r2SCAN+rVV10 predicts that Ag2SiTe3 (Cmc21, #36) has an elastic constant C11 of 65.2 GPa, an elastic constant C12 of 40.0 GPa, an elastic constant C13 of 33.6 GPa, an elastic constant C22 of 68.5 GPa, an elastic constant C23 of 34.3 GPa and an elastic constant C33 of 80.5 GPa.

r2SCAN+rVV10 predicts that Ba3InBi (C2/m) has a density of states at the Fermi energy including spin-orbit interaction of 0.83 per eV per atom.

r2SCAN meta-GGA predicts that Ag3RuF6 (P21/c, #14) has an electron effective mass for density of states calculations of 0.41 m_0, a conduction-band effective DOS at 300 K of 6.7e+18 per cm³, a splitting between the lowest CB and the next like-spin CB of 0.40 eV, an energy of the opposite-spin conduction band minimum above the CBM of 0.03 eV, a hole mass of 26 m_0 and a density of states effective mass of holes of 14 m_0.

r2SCAN meta-GGA gives FePt6Au (P4/mmm, #123) a cell volume per atom of 15.2 Å³ per atom.

r2SCAN shifted to the HSE06 gap predicts that Ba2TiGe2O8 (P4bm) has an index of refraction at 589 nm for light polarized perpendicular to the c-axis of 1.80 and a c-axis refractive index at 589 nm of 1.87.

r2SCAN+rVV10 gives Rb8As2Se (Immm) an electron effective mass for density of states calculations of 0.21 m_0, a conduction-band effective DOS at 300 K of 2.3e+18 per cm³, an energy separation between the two lowest conduction bands of 1.17 eV, a hole mass of 2.6 m_0, a density of states effective mass of holes of 3.2 m_0 and an effective density of states for holes at T = 300 K of 1.4e+20 per cm³.

r2SCAN+U predicts that Sr2YNi2GaO7 (Ima2, #46) has an elastic constant C44 of 52.4 GPa, an elastic constant C55 of 37.1 GPa and an elastic constant C66 of 40.1 GPa.

r2SCAN+rVV10 gives Ta2Te2Se (C2/m, #12) an elastic constant C46 of -0.3 GPa.

HSE06 hybrid DFT predicts that Na3CrV2Se6 (C2/m, #12) has a theoretical Eg^dir of 1.12 eV.

r2SCAN meta-GGA predicts that Ce2CdN2Se2 (P42/nmc, #137) has a cerium 5d occupation number per atom of 1.8, a DOS-weighted average of E − E_VBM over occupied Ce 5d states of -2.74 eV, a cerium 4f occupation number per atom of 1.0, a DOS-weighted average of E − E_VBM over occupied Ce 4f states of -1.25 eV, a cadmium 4d occupation number per atom of 10 and a DOS-weighted average of E − E_VBM over occupied Cd 4d states of -8.33 eV.

r2SCAN meta-GGA predicts that MgZr3Mn2 (P4/mmm, #123) has a width of the energy range where the principal components of Re ε differ in sign of 0.00 eV and an average imaginary part of the interband relative permittivity (800–2500 nm) of 32.

r2SCAN+rVV10 predicts that Te (Pnnm, #58) has an imaginary dielectric function ε2 (interband only) at 0.5 eV of 23, an imaginary dielectric function ε2 (interband only) at 0.75 eV of 5.5, an imaginary dielectric function ε2 (interband only) at 1 eV of 3.6, an imaginary dielectric function ε2 (interband only) at 1.25 eV of 3.3, an imaginary dielectric function ε2 (interband only) at 1.5 eV of 3.8 and an imaginary dielectric function ε2 (interband only) at 2 eV of 13.